Simulation summary

Q: What does r²SCAN give for the (100) surface of CoPd in Cmcm?
A: The work function Φ is 4.56 eV.

Task: estimate the r2SCAN+DMFT at 600 K with a fixed double counting, paramagnetic result for KFeB<sub>3</sub>As in I4/mmm (double counting: fixed, bands: r2scan, kelvin: 600).
Answer: energy gap from paramagnetic DMFT 0.0 eV, max. long-lived local moment m<sub>z</sub> (DMFT, PM phase) 2.13 μB and maximum root-mean-square z component of the instantaneous local moment in DMFT 2.55 μB

Q: What does r²SCAN give for V3(PO4)2 in C2/m?
A: The net magnetic moment μ is 0.00 μB per atom.

Task: estimate the r2SCAN+rVV10 result for CsZr2F9 in I-42m.
Answer: mean atomic volume 17.5 Å³ per atom

Task: estimate the G0W0@r2SCAN result for RbZnAlF<sub>6</sub> in Imma.
Answer: G0W0-corrected r2SCAN minimum direct band gap 9.76 eV and difference between the direct and fundamental band gaps (G0W0 from r2SCAN) 0.00 eV

Q: What does r²SCAN give for the (10-11) surface of Co6PdPt in P-6m2?
A: The specific surface energy is 2.32 J m⁻².

Q: What does r²SCAN give for ScRhZnAl in F-43m?
A: The formation energy from the elements is -0.66 eV atom⁻¹.

Task: estimate the r2SCAN+U result for Zn<sub>5</sub>FeScO<sub>8</sub> in R3m.
Answer: mean atomic volume 11.7 Å³ per atom